Simulation summary

the reactant complex of the gas-phase protolysis AlH(CH3)2 + (CH3)2NNH2 → Al(CH3N(CH3)NH)(CH3)2 + H2, singlet | ωB97X-D3(BJ) | Al–H separation for the bond that undergoes scission in the reaction 1.62 Å | Al-H Mayer bond order (bond broken by the reaction) 0.91 | H–N separation for the bond that undergoes scission in the reaction 1.02 Å | H-N Mayer bond order (bond broken by the reaction) 0.97 | Al–N separation for the bond created by the reaction 2.08 Å | Mayer bond order for the aluminum–nitrogen bond established in the course of the reaction 0.46
molybdenum in Im$\bar{3}$m, No. 229, Al_Mo-H_i pair, periodic simulation cell of 108 sites | r²SCAN | distance between the aluminum and hydrogen atoms in the most energetically favorable arrangement found 2.83 Å